MACE-MPA-0 (machine-learned potential) predicts that FePtB (Ima2) has a volume of 11.0 Å3/atom.
vdW-DF-cx gives Al2BN3 (P3m1) (under 4 GPa pressure) a theoretical min. direct gap of 4.845 eV.
DFT (PBEsol) gives Al3PAs2 (Cm) a theoretical electronic band gap of 1.30 eV.
DFT (LDA) predicts that SrMg2Bi2 (P-3m1) (lattice parameters set to CaMg2Bi2 values) has a bulk elastic modulus of 52 GPa.